## La8MgNi2Al (Imm2)
r2SCAN meta-GGA results
electrons per atom (filled shells, Al 3p): 2.3
band centre from the Fermi level (filled shells, Al 3p): -1.67 eV

## RbAgScCl6 (C2)
r2SCAN+rVV10 results
electrons per atom (filled shells, Rb 4p): 6.0
band centre from the valence band top (filled shells, Rb 4p): -9.05 eV
electrons per atom (filled shells, Ag 4d): 9.5
band centre from the valence band top (filled shells, Ag 4d): -3.10 eV
electrons per atom (filled shells, Sc 3d): 1.5
electrons per atom (filled shells, Cl 3p): 5.5

## La7AsP5 (Cmcm)
r2SCAN+rVV10 results
electrons per atom (filled shells, La 5d): 2.0
electrons per atom (filled shells, La 4f): 0.2
band centre from the Fermi level (filled shells, La 4f): -2.11 eV
electrons per atom (filled shells, As 4s): 1.6
band centre from the Fermi level (filled shells, As 4s): -10.57 eV
electrons per atom (filled shells, As 4p): 3.9

## Ir2Pt (P-3m1)
r2SCAN meta-GGA results
electrons per atom (filled shells, Ir 5d): 7.8
band centre from the Fermi level (filled shells, Ir 5d): -3.89 eV
electrons per atom (filled shells, Pt 5d): 8.9
band centre from the Fermi level (filled shells, Pt 5d): -3.99 eV

## V4ReRu (P4/mmm)
r2SCAN meta-GGA results
electrons per atom (filled shells, V 3d): 3.9
band centre from the Fermi level (filled shells, V 3d): -2.12 eV
electrons per atom (filled shells, Re 5d): 6.0
band centre from the Fermi level (filled shells, Re 5d): -3.04 eV
electrons per atom (filled shells, Ru 4d): 7.3
band centre from the Fermi level (filled shells, Ru 4d): -3.44 eV

## LaGa2Al2 (P4/nmm)
r2SCAN meta-GGA results
electrons per atom (filled shells, La 5d): 2.1
band centre from the Fermi level (filled shells, La 5d): -2.80 eV
electrons per atom (filled shells, La 4f): 0.2
band centre from the Fermi level (filled shells, La 4f): -1.52 eV
electrons per atom (filled shells, Ga 4s): 1.0
band centre from the Fermi level (filled shells, Ga 4s): -7.17 eV

## NaNpSn2I8 (P2/m)
r2SCAN+U results
electrons per atom (filled shells, I 5p): 5.3
band centre from the valence band top (filled shells, I 5p): -1.95 eV

## V4InGeC2 (P-6m2)
r2SCAN meta-GGA results
electrons per atom (filled shells, Ge 4s): 1.4
band centre from the Fermi level (filled shells, Ge 4s): -9.18 eV
electrons per atom (filled shells, Ge 4p): 2.9
band centre from the Fermi level (filled shells, Ge 4p): -3.83 eV
electrons per atom (filled shells, C 2p): 3.3
band centre from the Fermi level (filled shells, C 2p): -4.63 eV

## CoO2 (Pbcn)
r2SCAN+U results
electrons per atom (filled shells, Co 3d): 7.1
band centre from the Fermi level (filled shells, Co 3d): -3.20 eV
electrons per atom (filled shells, O 2p): 4.8
band centre from the Fermi level (filled shells, O 2p): -4.13 eV

## Sc2TaC3 (C2/m)
r2SCAN meta-GGA results
electrons per atom (filled shells, Sc 3d): 1.8
electrons per atom (filled shells, Ta 5d): 3.5
electrons per atom (filled shells, C 2p): 3.3
band centre from the Fermi level (filled shells, C 2p): -2.13 eV

## C14H10ClN3Pd (C2/c)
r2SCAN+rVV10 results
electrons per atom (filled shells, Pd 4d): 8.6
band centre from the valence band top (filled shells, Pd 4d): -2.25 eV
electrons per atom (filled shells, C 2p): 2.7
band centre from the valence band top (filled shells, C 2p): -5.48 eV
electrons per atom (filled shells, N 2p): 3.4
band centre from the valence band top (filled shells, N 2p): -5.50 eV

## SrNi6Cu6 (Immm)
r2SCAN meta-GGA results
electrons per atom (filled shells, Ni 3d): 9.0
band centre from the Fermi level (filled shells, Ni 3d): -1.59 eV
electrons per atom (filled shells, Cu 3d): 9.8
band centre from the Fermi level (filled shells, Cu 3d): -2.85 eV